Relaxed structures from a DFT study of interstitial H in amorphous In-Mg-Zn oxide (In:Mg:Zn = 3:1:2)

They can include metastable forms and reference structures, such as a clean host or a free molecule. Learned potentials proposed many of the starting structures, and made any amorphous part.

A periodic cell (HIn36Mg12O90Zn24, charge +1), relaxed in r2SCAN:
163
Lattice="12.8305 0 0 0 12.8305 0 0 0 12.8305" pbc="T T T"
O 8.79 9.105 0.015
O 8.665 2.712 0.142
In 11.18 5.942 0.112
O 6.895 11.002 0.198
O 0.958 2.943 0.259
O 0.393 6.254 0.313
O 6.364 0.975 0.359
Zn 10.475 3.066 0.583
O 4.608 8.766 0.572
Mg 2.579 8.871 0.656
Mg 1.539 4.729 0.816
In 6.748 9.042 0.835
O 3.584 4.54 0.989
Zn 0.353 11.208 1.012
Zn 9.853 0.166 1.088
In 10.569 9.593 1.09
In 4.453 1.137 1.252
Zn 0.096 1.672 1.26
In 4.57 6.607 1.26
O 11.173 11.542 1.431
O 11.152 7.644 1.539
O 0.933 9.445 1.603
In 7.477 2.252 1.741
O 6.683 7.121 1.689
O 11.053 1.587 1.78
O 10.638 4.588 1.759
In 8.458 5.992 1.795
O 2.54 7.215 1.811
Mg 6.739 12.042 1.844
O 0.703 0.036 1.944
Mg 0.339 7.527 1.858
O 8.241 0.384 2.423
O 3.066 1.775 2.644
O 5.599 2.605 2.594
O 7.855 4.178 2.608
O 6.373 10.124 2.702
O 5.067 12.579 2.803
O 1.391 4.519 2.89
In 3.369 3.85 2.981
O 9.7 9.518 3.082
Mg 11.856 12.718 3.072
O 4.636 5.724 3.249
O 2.613 11.131 3.393
In 2.016 0.222 3.54
Zn 6.116 4.369 3.459
Mg 10.647 7.763 3.534
In 9.88 3.936 3.611
O 9.424 6.173 3.667
Zn 2.662 6.946 3.714
Zn 7.935 9.84 3.736
In 4.563 10.608 3.701
H 6.653 7.796 3.845
In 1.097 9.694 3.811
O 12.769 7.779 3.874
Mg 4.814 1.384 4.091
O 12.371 11.018 4.059
O 3.093 8.763 4.36
O 10.463 0.045 4.514
In 8.447 0.551 4.512
O 0.35 0.972 4.606
O 7.289 8.001 4.557
O 8.575 2.634 4.762
O 4.334 3.393 4.793
In 0.593 4.605 4.768
In 10.467 10.649 4.82
O 11.43 3.936 4.987
Zn 8.072 6.151 5.026
O 8.259 11.29 5.021
O 2.504 5.78 5.292
Zn 4.621 5.818 5.253
O 3.353 0.669 5.368
O 6.382 0.877 5.368
O 6.516 5.018 5.363
O 10.395 8.568 5.508
O 5.289 10.348 5.663
Zn 1.674 1.321 6.049
In 6.769 2.938 6.016
In 12.334 7.965 6.05
In 11.743 0.458 6.106
O 0.919 9.451 6.128
O 12.65 5.937 6.316
Mg 6.73 11.727 6.346
O 1.348 3.225 6.382
O 4.793 7.451 6.369
In 6.446 8.757 6.364
In 3.062 9 6.436
Zn 3.389 3.594 6.455
Zn 10.809 4.976 6.487
O 9.213 5.966 6.589
Zn 4.643 0.713 6.814
O 11.168 11.284 6.829
Zn 1.727 5.93 7.21
Zn 9.506 7.889 7.151
O 0.736 0.067 7.306
O 4.981 2.568 7.291
O 11.076 1.873 7.44
Mg 0.468 10.909 7.426
O 7.684 10.271 7.483
O 8.35 0.306 7.638
O 7.803 3.441 7.72
O 7.605 7.649 7.767
O 5.422 12.176 7.846
In 12.559 3.243 7.89
O 3.407 4.902 7.953
O 2.487 7.586 7.992
O 2.618 10.34 8.043
In 9.459 11.394 8.029
Mg 9.192 2.1 8.096
In 7.848 5.474 8.138
O 11.257 7.862 8.076
In 4.443 6.773 8.333
O 10.819 4.47 8.515
O 0.701 4.982 8.665
Zn 5.115 3.725 8.798
Zn 1.488 0.671 8.923
Mg 4.11 11.215 8.933
Zn 6.936 12.8 8.925
O 5.896 5.483 9.075
O 5.023 8.685 9.094
In 11.905 6.15 9.205
In 7.143 9.21 9.307
O 0.058 10.353 9.327
O 0.936 2.428 9.449
Zn 2.239 4.164 9.533
In 1.813 9.019 9.502
O 3.001 12.76 9.669
O 10.291 11.922 9.848
O 9.248 9.168 9.905
In 11.43 8.897 10.04
O 9.039 2.33 10.089
O 3.829 3.117 10.141
O 8.452 5.63 10.126
O 0.396 7.603 10.056
O 7.248 11.195 10.175
O 6.089 0.957 10.35
Zn 9.728 4.177 10.391
Zn 4.112 1.296 10.482
Zn 10.065 0.878 10.832
O 4.375 10.708 10.901
In 12.234 11.707 10.902
Mg 6.575 5.772 10.998
O 10.926 6.952 10.96
O 6.833 7.98 11.101
O 11.962 0.913 11.301
In 0.056 2.789 11.297
O 2.097 4.934 11.349
In 8.912 7.502 11.303
In 4.682 8.515 11.262
O 2.549 8.421 11.436
In 8.98 10.836 11.444
In 7.339 2.233 11.473
Zn 1.395 6.737 11.508
Zn 2.776 11.776 11.485
O 6.172 3.933 11.624
O 11.213 4.009 11.689
In 5.858 12.08 11.674
In 4.119 4.364 11.832
O 11.149 10.095 11.798
O 4.821 6.369 11.915
O 1.084 11.305 12.038
O 9.055 12.765 12.202
O 3.916 0.333 12.258
O 9.051 6.014 12.728

A periodic cell (HIn36Mg12O90Zn24, charge +1), relaxed in HSE06:
163
Lattice="12.8305 0 0 0 12.8305 0 0 0 12.8305" pbc="T T T"
O 8.763 9.121 0.021
O 8.657 2.68 0.135
In 11.183 5.944 0.133
O 0.942 2.939 0.234
O 6.838 11.008 0.218
O 0.387 6.257 0.325
O 6.361 0.99 0.361
Zn 10.461 3.066 0.591
O 4.611 8.763 0.552
Mg 2.597 8.856 0.653
Mg 1.533 4.722 0.797
In 6.728 9.063 0.856
O 3.579 4.532 0.984
Zn 0.371 11.204 1.007
Zn 9.881 0.15 1.086
In 10.537 9.597 1.091
In 4.467 1.135 1.257
Zn 0.143 1.677 1.303
In 4.567 6.609 1.253
O 11.198 11.514 1.435
O 11.166 7.674 1.534
O 0.986 9.456 1.619
O 11.086 1.572 1.737
In 7.48 2.251 1.739
O 6.669 7.141 1.683
O 10.654 4.582 1.762
In 8.417 6.008 1.794
O 2.555 7.213 1.808
Mg 6.741 12.062 1.84
Mg 0.342 7.552 1.854
O 0.735 0.025 1.964
O 8.246 0.392 2.418
O 3.07 1.777 2.623
O 5.611 2.603 2.585
O 7.853 4.186 2.582
O 6.376 10.141 2.717
O 5.077 12.6 2.812
O 1.378 4.495 2.894
In 3.351 3.855 2.967
O 9.69 9.53 3.088
Mg 11.886 12.689 3.072
O 4.632 5.728 3.229
Zn 6.106 4.361 3.444
In 2.047 0.23 3.549
Mg 10.647 7.778 3.521
O 2.643 11.14 3.474
In 9.875 3.973 3.599
O 9.405 6.194 3.642
Zn 2.655 6.949 3.716
In 4.596 10.666 3.731
In 1.111 9.699 3.817
Zn 7.931 9.863 3.77
H 6.649 7.825 3.869
O 12.772 7.794 3.869
Mg 4.828 1.419 4.089
O 12.382 11.001 4.067
O 3.049 8.753 4.405
O 10.485 0.049 4.502
In 8.473 0.563 4.491
O 0.372 0.949 4.611
O 7.28 8.019 4.581
O 8.588 2.64 4.717
O 4.319 3.417 4.763
In 0.588 4.597 4.769
In 10.483 10.653 4.811
O 11.419 3.974 4.966
Zn 8.072 6.171 5.029
O 8.296 11.321 5.037
Zn 4.631 5.819 5.23
O 6.525 5.007 5.334
O 2.501 5.76 5.288
O 3.368 0.706 5.368
O 6.41 0.909 5.361
O 10.402 8.58 5.506
O 5.367 10.375 5.64
In 6.817 2.953 6.011
In 12.322 7.955 6.035
In 11.751 0.469 6.094
Zn 1.674 1.303 6.061
O 0.881 9.442 6.167
O 12.655 5.941 6.305
O 1.334 3.217 6.386
Zn 3.387 3.6 6.434
O 4.781 7.452 6.368
In 6.422 8.761 6.381
Mg 6.763 11.732 6.357
Zn 10.804 4.981 6.492
In 2.993 8.962 6.458
O 9.206 5.975 6.592
Zn 4.696 0.742 6.791
O 11.16 11.307 6.818
Zn 1.724 5.909 7.21
Zn 9.508 7.892 7.15
O 0.726 0.061 7.32
O 5.016 2.602 7.26
O 11.088 1.882 7.421
Mg 0.411 10.908 7.433
O 7.705 10.268 7.498
O 8.347 0.312 7.661
O 7.866 3.464 7.685
O 7.595 7.653 7.755
O 5.423 12.183 7.838
In 12.563 3.243 7.902
O 3.407 4.893 7.958
O 2.482 7.563 8.009
In 9.458 11.411 8.001
Mg 9.204 2.099 8.102
In 7.857 5.48 8.147
O 11.254 7.846 8.082
O 2.631 10.305 8.057
In 4.443 6.765 8.32
O 10.836 4.469 8.514
O 0.691 4.981 8.667
Zn 5.071 3.734 8.79
Zn 1.459 0.68 8.945
Mg 4.091 11.245 8.924
Zn 6.93 12.767 8.943
O 5.898 5.479 9.047
O 5.039 8.644 9.104
In 11.906 6.148 9.21
In 7.149 9.19 9.31
O 0.042 10.334 9.331
O 0.912 2.441 9.473
In 1.799 9.008 9.502
Zn 2.219 4.168 9.564
O 2.989 12.778 9.671
O 10.267 11.87 9.831
O 9.241 9.122 9.924
In 11.417 8.871 10.042
O 9.019 2.314 10.093
O 8.445 5.619 10.132
O 0.385 7.605 10.064
O 3.824 3.118 10.162
O 7.237 11.161 10.191
O 6.092 0.938 10.372
Zn 9.725 4.161 10.393
Zn 4.113 1.296 10.504
Zn 10.026 0.833 10.816
O 4.368 10.708 10.881
In 12.21 11.669 10.902
Mg 6.559 5.778 10.97
O 10.919 6.928 10.961
O 6.835 7.961 11.088
O 11.94 0.873 11.212
In 0 2.734 11.309
In 8.904 7.486 11.316
In 4.684 8.515 11.254
O 2.126 4.969 11.358
O 2.553 8.431 11.426
In 8.981 10.803 11.419
In 7.317 2.245 11.476
Zn 1.392 6.751 11.521
Zn 2.773 11.784 11.479
O 6.166 3.942 11.609
O 11.207 3.996 11.692
In 5.842 12.063 11.672
In 4.122 4.379 11.835
O 11.137 10.066 11.791
O 4.828 6.371 11.924
O 1.069 11.334 12.026
O 9.083 12.701 12.21
O 3.924 0.324 12.275
O 9.073 6.039 12.76

A periodic cell (HIn36Mg12O90Zn24, charge +1), relaxed in r2SCAN:
163
Lattice="12.8305 0 0 0 12.8305 0 0 0 12.8305" pbc="T T T"
In 11.181 5.962 0.117
O 8.65 2.727 0.167
O 6.871 11.045 0.211
O 6.329 1.083 0.319
O 0.992 2.957 0.281
O 0.39 6.3 0.28
O 4.577 8.821 0.531
Zn 10.463 3.078 0.585
Mg 2.562 8.913 0.613
Mg 1.531 4.785 0.792
In 6.741 9.062 0.778
Zn 0.32 11.237 0.98
Zn 9.818 0.195 1.079
O 3.637 4.63 1.057
In 10.537 9.616 1.088
In 4.456 1.034 1.234
In 4.54 6.683 1.177
Zn 0.084 1.687 1.256
O 6.672 7.074 1.384
O 11.145 11.564 1.412
O 11.175 7.684 1.542
O 0.958 9.502 1.6
In 7.424 2.269 1.748
O 11.047 1.588 1.771
O 10.646 4.591 1.757
In 8.398 5.964 1.765
O 2.534 7.236 1.79
Mg 0.333 7.594 1.8
O 0.68 0.042 1.949
Mg 6.777 11.937 1.934
O 8.205 0.403 2.412
O 3.044 1.69 2.578
O 7.802 4.171 2.623
O 5.549 2.585 2.71
O 6.362 10.064 2.686
O 5.075 12.504 2.781
In 3.264 3.707 2.9
O 1.356 4.513 2.863
O 9.662 9.502 3.058
Mg 11.815 12.72 3.051
O 5.053 6.155 3.309
H 5.752 6.835 3.416
Mg 10.611 7.75 3.51
O 2.628 11.175 3.539
In 1.966 0.228 3.563
In 9.858 3.964 3.605
Zn 6.093 4.322 3.591
O 9.395 6.166 3.623
Zn 2.365 7.059 3.712
In 4.55 10.456 3.693
O 0.1 7.734 3.85
Zn 7.872 9.588 3.787
In 1.088 9.753 3.814
O 12.315 11.008 4.03
Mg 4.893 1.213 4.057
O 3.113 8.783 4.325
O 10.444 0.038 4.509
In 8.435 0.523 4.504
O 0.319 0.983 4.616
O 7.269 7.961 4.627
O 4.199 3.864 4.713
O 8.611 2.608 4.76
In 0.567 4.671 4.761
In 10.396 10.644 4.788
O 8.198 11.257 4.949
O 11.422 3.971 4.969
Zn 8.028 6.237 5.008
Zn 4.485 5.832 5.263
O 2.355 5.921 5.275
O 3.369 0.876 5.351
O 6.392 0.874 5.374
O 6.561 4.969 5.426
O 10.442 8.547 5.454
O 5.204 10.293 5.715
In 12.36 7.987 6.05
In 11.71 0.453 6.111
Zn 1.633 1.355 6.054
In 6.884 2.933 6.051
O 0.941 9.475 6.101
In 6.45 8.683 6.33
Mg 6.691 11.658 6.317
O 1.333 3.268 6.367
Zn 3.343 3.597 6.439
O 12.596 5.958 6.357
O 4.747 7.42 6.382
In 3.113 9.038 6.419
Zn 10.78 4.981 6.478
O 9.193 5.967 6.578
Zn 4.662 0.762 6.807
O 11.148 11.281 6.806
Zn 9.496 7.89 7.095
O 4.973 2.646 7.18
Zn 1.697 5.974 7.227
O 0.734 0.083 7.295
O 11.098 1.892 7.444
Mg 0.486 10.924 7.41
O 7.694 10.29 7.472
O 8.391 0.348 7.651
O 7.816 3.435 7.798
O 7.621 7.661 7.815
O 5.428 12.217 7.821
In 12.56 3.277 7.899
O 3.377 4.923 7.942
O 2.478 7.625 7.988
O 2.607 10.377 8.023
In 9.456 11.404 8.033
Mg 9.234 2.121 8.147
In 7.837 5.493 8.134
O 11.24 7.908 8.058
In 4.422 6.791 8.349
O 10.811 4.479 8.519
Zn 5.092 3.758 8.735
O 0.698 5.008 8.692
Zn 6.953 0.002 8.899
Zn 1.484 0.694 8.915
Mg 4.117 11.237 8.898
O 5.88 5.496 9.069
O 5.014 8.72 9.064
In 11.882 6.184 9.17
In 7.144 9.235 9.285
O 0.052 10.378 9.307
O 0.944 2.451 9.454
Zn 2.241 4.181 9.543
In 1.799 9.049 9.476
O 3.013 12.792 9.636
O 10.306 11.962 9.842
O 9.25 9.205 9.905
O 0.389 7.621 10.029
In 11.423 8.918 10.031
O 9.059 2.365 10.129
O 3.854 3.147 10.128
O 8.43 5.646 10.135
O 7.256 11.226 10.159
O 6.105 0.999 10.326
Zn 9.732 4.22 10.41
Zn 4.126 1.318 10.46
Zn 10.076 0.907 10.861
O 10.916 6.972 10.94
O 4.39 10.741 10.863
In 12.24 11.732 10.883
Mg 6.545 5.823 10.991
O 6.818 8.017 11.089
In 4.664 8.565 11.219
O 11.976 0.937 11.321
In 0.074 2.813 11.314
In 8.901 7.518 11.291
O 2.094 4.926 11.39
O 2.528 8.458 11.41
In 9 10.861 11.417
Zn 2.781 11.777 11.438
In 7.332 2.296 11.47
Zn 1.394 6.754 11.468
In 5.885 12.114 11.649
O 6.173 3.999 11.689
O 11.227 4.025 11.701
In 4.124 4.379 11.842
O 4.742 6.409 11.829
O 11.165 10.119 11.791
O 1.092 11.334 12.021
O 3.92 0.324 12.219
O 9.033 12.783 12.191
O 9.086 6.041 12.727
O 8.785 9.143 12.813

A periodic cell (HIn36Mg12O90Zn24, charge +1), relaxed in HSE06:
163
Lattice="12.8305 0 0 0 12.8305 0 0 0 12.8305" pbc="T T T"
In 11.183 5.964 0.145
O 8.639 2.696 0.16
O 6.803 11.05 0.249
O 6.319 1.106 0.313
O 0.96 2.961 0.256
O 0.38 6.312 0.3
O 4.584 8.815 0.509
Zn 10.444 3.076 0.592
Mg 2.581 8.898 0.611
Mg 1.519 4.781 0.775
In 6.725 9.077 0.799
Zn 0.339 11.238 0.972
Zn 9.836 0.174 1.078
O 3.632 4.624 1.054
In 10.511 9.62 1.09
In 4.471 1.023 1.244
In 4.531 6.684 1.166
Zn 0.118 1.697 1.302
O 6.658 7.093 1.395
O 11.166 11.539 1.412
O 11.186 7.715 1.575
O 1.009 9.52 1.609
O 11.065 1.574 1.737
In 7.425 2.246 1.742
O 10.646 4.586 1.76
In 8.346 5.947 1.752
O 2.556 7.238 1.788
Mg 0.34 7.626 1.804
O 0.698 0.035 1.97
Mg 6.76 11.932 1.96
O 8.198 0.391 2.415
O 3.025 1.699 2.526
O 7.794 4.153 2.593
O 5.556 2.559 2.702
O 6.339 10.065 2.712
O 5.065 12.511 2.8
In 3.239 3.702 2.885
O 1.333 4.478 2.862
O 9.63 9.533 3.057
Mg 11.836 12.688 3.05
O 5.065 6.146 3.283
H 5.765 6.819 3.358
Mg 10.512 7.77 3.495
In 1.996 0.246 3.563
In 9.849 3.986 3.597
Zn 6.08 4.3 3.569
O 9.347 6.167 3.593
O 2.643 11.197 3.614
Zn 2.316 7.095 3.727
In 4.551 10.465 3.739
Zn 7.852 9.626 3.823
In 1.111 9.777 3.818
O 0.225 7.743 3.852
O 12.312 10.98 4.025
Mg 4.921 1.223 4.065
O 3.128 8.802 4.358
O 10.462 0.04 4.502
In 8.456 0.534 4.492
O 0.342 0.956 4.624
O 8.619 2.612 4.728
O 4.189 3.869 4.674
O 7.31 7.996 4.684
In 0.566 4.659 4.76
In 10.406 10.649 4.78
O 11.412 4.007 4.946
Zn 8.009 6.239 5.014
O 8.224 11.287 4.977
Zn 4.484 5.85 5.222
O 3.385 0.911 5.343
O 2.363 5.898 5.268
O 6.42 0.899 5.377
O 6.559 4.95 5.392
O 10.472 8.545 5.426
O 5.245 10.304 5.726
In 6.917 2.949 6.048
In 12.375 7.984 6.02
In 11.721 0.46 6.102
Zn 1.639 1.341 6.063
O 0.933 9.476 6.121
O 12.605 5.968 6.331
Mg 6.709 11.659 6.336
O 1.327 3.261 6.368
Zn 3.353 3.611 6.413
O 4.744 7.422 6.381
In 6.438 8.683 6.357
In 3.089 9.025 6.438
Zn 10.78 4.995 6.478
O 9.185 5.973 6.577
Zn 4.704 0.794 6.793
O 11.142 11.299 6.791
Zn 9.51 7.885 7.08
O 5 2.677 7.162
Zn 1.703 5.961 7.218
O 0.731 0.082 7.312
O 11.112 1.902 7.425
Mg 0.467 10.923 7.418
O 7.712 10.296 7.497
O 8.392 0.358 7.681
O 7.875 3.462 7.761
O 7.625 7.667 7.815
O 5.426 12.231 7.82
In 12.567 3.282 7.903
O 3.377 4.917 7.95
O 2.481 7.616 7.99
O 2.618 10.356 8.037
In 9.457 11.426 8.002
Mg 9.247 2.126 8.147
In 7.851 5.503 8.147
O 11.248 7.896 8.051
In 4.424 6.782 8.334
O 10.831 4.484 8.515
Zn 5.05 3.768 8.736
O 0.692 5.015 8.68
Zn 1.455 0.712 8.939
Mg 4.096 11.276 8.896
Zn 6.951 12.803 8.921
O 5.885 5.494 9.043
O 5.034 8.675 9.075
In 11.886 6.185 9.171
In 7.153 9.218 9.293
O 0.043 10.359 9.307
O 0.917 2.472 9.477
In 1.791 9.036 9.471
Zn 2.219 4.191 9.573
O 2.998 12.816 9.642
O 10.287 11.909 9.825
O 9.248 9.161 9.926
O 0.383 7.622 10.032
In 11.415 8.895 10.027
O 9.04 2.354 10.129
O 8.427 5.64 10.144
O 3.844 3.15 10.152
O 7.248 11.194 10.183
O 6.107 0.98 10.349
Zn 9.732 4.208 10.41
Zn 4.129 1.319 10.49
Zn 10.034 0.864 10.84
O 4.386 10.742 10.843
O 10.915 6.952 10.94
In 12.218 11.695 10.879
Mg 6.53 5.832 10.961
O 6.824 8.003 11.083
O 11.951 0.9 11.23
In 4.668 8.568 11.21
In 0.012 2.763 11.323
In 8.899 7.506 11.302
O 2.116 4.962 11.402
O 2.533 8.47 11.399
In 9.01 10.829 11.393
Zn 2.78 11.785 11.435
In 7.31 2.309 11.471
Zn 1.388 6.772 11.484
O 6.166 4.01 11.665
O 11.217 4.018 11.708
In 5.875 12.096 11.653
In 4.125 4.396 11.846
O 4.748 6.412 11.834
O 11.161 10.088 11.784
O 1.076 11.368 12.006
O 3.931 0.308 12.239
O 9.057 12.721 12.198
O 9.109 6.076 12.76
O 8.763 9.161 12.822

A periodic cell (HIn36Mg12O90Zn24, charge +1), relaxed in r2SCAN:
163
Lattice="12.8305 0 0 0 12.8305 0 0 0 12.8305" pbc="T T T"
O 8.785 9.13 0.004
In 11.208 6.023 0.088
O 8.742 2.548 0.221
O 6.846 10.992 0.24
O 0.419 6.266 0.335
O 6.386 1.027 0.369
O 0.829 2.948 0.374
Zn 10.507 3.134 0.365
O 4.559 8.774 0.562
Mg 2.557 8.841 0.685
H 6.77 4.382 0.832
In 6.719 9.03 0.827
Zn 12.771 1.396 0.903
Mg 1.466 4.7 0.938
Zn 0.344 11.164 1.042
O 3.544 4.539 1.061
In 10.526 9.627 1.12
Zn 9.79 0.134 1.154
In 4.508 1.143 1.31
In 4.545 6.639 1.258
O 6.668 7.086 1.493
O 11.2 7.701 1.522
O 11.162 11.573 1.459
O 7.187 4.373 1.732
O 10.647 4.556 1.674
O 0.953 9.45 1.651
In 8.496 6.025 1.796
O 0.664 0.009 1.942
O 11.018 1.641 1.905
In 7.583 2.14 1.889
O 2.526 7.213 1.885
Mg 0.371 7.531 1.91
Mg 6.684 11.873 1.96
O 8.223 0.137 2.396
O 3.083 1.779 2.681
O 5.662 2.461 2.694
O 6.295 10.032 2.745
O 5.025 12.518 2.85
O 1.341 4.517 2.951
In 3.298 3.85 3.071
O 9.604 9.5 3.079
Mg 11.856 12.694 3.133
In 10.482 3.25 3.282
Zn 6.004 4.302 3.338
O 4.59 5.822 3.28
In 1.982 0.25 3.525
Mg 10.651 7.797 3.513
O 9.449 6.25 3.553
O 2.553 11.146 3.555
O 8.566 2.587 3.807
Zn 2.748 6.877 3.82
Zn 7.815 9.529 3.799
In 4.509 10.541 3.763
O 12.735 7.796 3.908
In 1.054 9.699 3.871
Mg 4.788 1.322 4.138
O 12.256 10.969 4.087
In 8.384 0.502 4.447
O 3.116 8.739 4.385
O 10.408 0.107 4.56
O 0.3 0.935 4.62
O 7.133 7.888 4.73
O 4.367 3.331 4.805
In 0.543 4.671 4.836
Zn 5.481 6.644 4.787
In 10.329 10.655 4.832
O 11.447 3.839 4.987
Zn 8.227 6.224 4.965
O 8.162 11.225 5.007
O 6.688 4.969 5.056
O 3.323 0.663 5.411
O 6.47 0.979 5.366
O 2.345 5.711 5.37
O 10.339 8.585 5.515
O 5.196 10.393 5.768
Zn 1.646 1.372 6.04
In 6.504 3.047 5.997
In 12.285 8.021 6.064
In 11.717 0.43 6.162
O 0.927 9.466 6.153
Zn 3.325 3.951 6.295
O 1.307 3.242 6.4
Zn 10.704 4.944 6.381
O 12.489 5.972 6.358
O 4.858 7.549 6.395
In 6.532 8.879 6.443
Mg 6.71 11.807 6.402
In 3.127 9.095 6.454
O 9.202 6.022 6.618
Zn 4.485 0.763 6.93
O 11.115 11.282 6.856
Zn 1.662 6.032 7.246
Zn 9.482 7.938 7.185
O 0.72 0.082 7.319
O 4.888 2.608 7.321
O 11.023 1.898 7.435
O 7.849 3.485 7.505
Mg 0.486 10.922 7.463
O 7.654 10.359 7.57
O 8.332 0.317 7.69
In 12.515 3.27 7.877
O 7.63 7.699 7.894
O 5.394 12.264 7.89
O 3.392 4.955 7.998
O 2.508 7.645 7.979
Mg 9.142 2.115 8.121
In 7.856 5.494 8.149
O 11.241 7.968 8.094
O 2.604 10.392 8.079
In 9.466 11.432 8.126
In 4.462 6.806 8.298
O 10.777 4.5 8.492
O 0.673 5.009 8.651
Zn 5.009 3.784 8.78
Zn 1.497 0.695 8.914
Zn 6.917 0.029 8.977
Mg 4.102 11.257 8.971
O 5.896 5.477 9.073
In 11.865 6.204 9.125
O 5.003 8.711 9.13
O 0.903 2.44 9.433
In 7.122 9.26 9.379
O 0.068 10.404 9.38
Zn 2.237 4.175 9.477
In 1.803 9.036 9.51
O 3.004 12.818 9.696
O 9.255 9.278 9.926
O 10.374 12.089 9.882
O 0.398 7.592 10.033
O 9.007 2.387 10.128
O 8.411 5.636 10.149
In 11.448 8.949 10.077
O 3.839 3.159 10.205
O 7.244 11.256 10.228
Zn 9.749 4.229 10.33
O 6.095 1.039 10.396
Zn 4.121 1.328 10.529
Zn 10.09 0.989 10.948
O 10.907 7.01 10.918
O 4.372 10.756 10.93
Mg 6.516 5.819 11.019
In 12.228 11.805 10.964
O 6.807 7.985 11.135
In 0.206 3.006 11.3
O 1.95 4.813 11.348
In 8.896 7.527 11.302
In 4.63 8.549 11.269
Zn 1.372 6.703 11.493
O 2.498 8.422 11.452
In 8.995 10.869 11.475
Zn 2.785 11.814 11.524
O 11.995 1.053 11.62
In 7.319 2.298 11.576
O 11.257 4.106 11.599
In 5.872 12.139 11.73
O 11.163 10.155 11.828
O 6.185 4.034 11.896
In 4.051 4.369 11.896
O 4.697 6.375 11.866
O 1.078 11.401 12.076
O 9.081 12.77 12.226
O 3.92 0.375 12.305
O 9.11 6.045 12.724

A periodic cell (HIn36Mg12O90Zn24, charge +1), relaxed in HSE06:
163
Lattice="12.8305 0 0 0 12.8305 0 0 0 12.8305" pbc="T T T"
O 8.771 9.157 0.019
In 11.198 6.033 0.119
O 8.727 2.473 0.259
O 0.885 2.981 0.275
O 0.39 6.3 0.328
O 6.777 10.994 0.261
O 6.371 1.014 0.386
Zn 10.449 3.158 0.401
O 4.558 8.784 0.56
Mg 2.565 8.854 0.682
H 6.764 4.371 0.836
Mg 1.512 4.763 0.814
In 6.711 9.048 0.842
Zn 0.354 11.228 1.02
Zn 9.824 0.165 1.12
O 3.568 4.54 1.071
In 10.509 9.654 1.12
In 4.5 1.097 1.319
In 4.552 6.662 1.262
Zn 0.2 1.711 1.396
O 6.664 7.123 1.521
O 11.204 7.744 1.515
O 11.177 11.584 1.46
O 7.158 4.375 1.741
O 10.614 4.577 1.694
O 0.984 9.497 1.654
In 8.449 6.033 1.806
O 11.097 1.717 1.935
In 7.545 2.136 1.913
O 2.515 7.208 1.857
Mg 0.366 7.576 1.888
O 0.696 0.031 2.022
Mg 6.691 11.893 1.958
O 8.243 0.148 2.386
O 3.017 1.734 2.615
O 5.628 2.453 2.671
O 6.314 10.05 2.764
O 1.256 4.418 2.892
O 5.03 12.522 2.876
In 3.212 3.796 3.011
O 9.617 9.529 3.09
Mg 11.867 12.654 3.142
In 10.448 3.281 3.297
Zn 5.905 4.306 3.332
O 4.585 5.88 3.276
O 9.423 6.295 3.534
Mg 10.651 7.817 3.495
In 2.027 0.204 3.607
O 2.59 11.118 3.623
O 8.561 2.574 3.816
Zn 2.766 6.875 3.8
Zn 7.829 9.543 3.827
In 4.544 10.541 3.787
O 12.737 7.812 3.894
In 1.066 9.689 3.865
Mg 4.801 1.352 4.139
O 12.282 10.96 4.096
In 8.408 0.486 4.431
O 3.118 8.723 4.406
O 10.43 0.112 4.559
O 0.329 0.932 4.643
O 4.297 3.36 4.716
In 0.529 4.657 4.81
Zn 5.503 6.671 4.775
O 7.144 7.905 4.763
In 10.362 10.654 4.827
O 11.429 3.865 4.974
O 6.685 4.954 5.029
Zn 8.229 6.224 4.968
O 8.201 11.246 5.036
O 6.495 1.014 5.347
O 2.313 5.69 5.332
O 3.335 0.704 5.416
O 10.355 8.596 5.522
O 5.25 10.398 5.76
In 6.608 3.058 5.978
Zn 1.649 1.391 6.07
In 12.284 8.004 6.05
In 11.732 0.45 6.159
O 0.912 9.449 6.16
Zn 3.334 3.994 6.252
O 12.5 5.969 6.339
O 1.28 3.257 6.406
Zn 10.713 4.949 6.409
O 4.849 7.547 6.402
Mg 6.711 11.788 6.401
In 6.514 8.867 6.47
In 3.088 9.054 6.458
O 9.194 6.016 6.623
O 11.121 11.308 6.83
Zn 4.558 0.824 6.903
O 4.949 2.678 7.242
Zn 1.653 6 7.241
Zn 9.491 7.922 7.186
O 0.722 0.083 7.336
O 11.048 1.906 7.441
O 7.919 3.511 7.479
Mg 0.477 10.92 7.45
O 7.653 10.347 7.581
O 8.322 0.335 7.696
In 12.535 3.281 7.903
O 7.626 7.694 7.889
O 5.393 12.285 7.874
O 3.375 4.949 7.999
O 2.499 7.624 7.976
In 9.442 11.44 8.034
Mg 9.154 2.122 8.113
O 11.244 7.932 8.098
O 2.619 10.365 8.07
In 7.857 5.501 8.164
In 4.455 6.787 8.292
O 10.8 4.493 8.508
O 0.671 5.024 8.675
Zn 4.959 3.787 8.764
Zn 1.466 0.719 8.942
Mg 4.078 11.301 8.951
Zn 6.917 12.818 8.994
O 5.895 5.467 9.061
O 5.019 8.649 9.149
In 11.871 6.195 9.157
In 7.126 9.223 9.389
O 0.056 10.373 9.352
O 0.918 2.482 9.47
In 1.801 9.026 9.493
Zn 2.205 4.211 9.582
O 2.993 0.011 9.692
O 10.281 11.925 9.838
O 0.387 7.615 10.039
O 9.239 9.176 9.957
O 8.954 2.368 10.119
In 11.429 8.914 10.067
O 3.849 3.168 10.232
O 8.415 5.625 10.153
O 7.223 11.208 10.237
Zn 9.739 4.2 10.33
O 6.096 1.005 10.42
Zn 4.117 1.333 10.561
Zn 9.995 0.878 10.816
O 10.91 6.969 10.934
O 4.361 10.752 10.893
In 12.205 11.728 10.912
Mg 6.53 5.818 11.008
O 6.818 7.979 11.145
O 11.904 0.934 11.258
In 0.032 2.762 11.311
In 8.897 7.513 11.328
In 4.639 8.547 11.272
O 2.093 4.957 11.404
O 2.512 8.465 11.437
In 8.999 10.826 11.43
Zn 1.381 6.765 11.506
Zn 2.775 11.81 11.504
In 7.305 2.27 11.601
O 11.228 4.04 11.624
In 5.848 12.107 11.721
O 11.162 10.114 11.813
O 6.217 4.027 11.895
In 4.106 4.398 11.908
O 4.759 6.391 11.91
O 1.056 11.432 12.053
O 9.099 12.709 12.209
O 3.92 0.348 12.316
O 9.113 6.059 12.756
